First-principles data

Y6In2O (space group #225), (110) facet, terminated by a half layer of Y, with Y2In2O beneath; DFT (r2SCAN); direction-averaged surface stress (tensile positive) 1.3 N/m
La6SnBi (space group #123), (001) facet, terminated by 2 La, with LaSn beneath and, on the other side, LaBi-terminated, with 2 La beneath; DFT (r2SCAN); averaged surface energy E_surf 0.72 J/m^2; tensile surface stress averaged over both faces and all in-plane directions 1.5 N/m
PtZn2Al6 (space group #71), (100) facet, PtZn2Al6-terminated, with PtZn2Al6 beneath; DFT (r2SCAN); work function φ 4.50 eV
V12O29 (space group #12); DFT (r2SCAN); E_f -2.48 eV atom⁻¹
Ba5SnTe6 (space group #12), nitrogen at the tellurium position (NTe), site 4i at 0.26 0 0.74; r2SCAN+rVV10 with HSE06 band edges (remark: further charges may be stable); E(0/+3) - E_VBM 0.44 eV; E_CBM - E(0/+3) 1.86 eV; E(-1/0) - E_VBM 0.74 eV; E_CBM - E(-1/0) 1.56 eV
La3N2 (space group #164); r2SCAN+rVV10; layer strain upon isolation from the bulk -0.5 %; basal spacing of the crystal 9.62 angstrom; min. interlayer contact length 4.37 angstrom
monoclinic HfO2 (space group P21/c), Nb on Hf's site next to Sn on Hf's site; hybrid DFT (HSE06); E(0/+1) - E_VBM 3.78 eV; E_CBM - E(0/+1) 1.91 eV; E(-2/0) - E_VBM 4.49 eV; E_CBM - E(-2/0) 1.20 eV; E(-3/-2) - E_VBM 4.96 eV; E_CBM - E(-3/-2) 0.72 eV
HfZrO4 (space group #7), silicon at the hafnium position (SiHf), an ordered alloy; hybrid DFT (HSE06) (remark: some electrons of Si_Hf(-2) may be the host's own); total magnetization for charge state q = -2 0 μB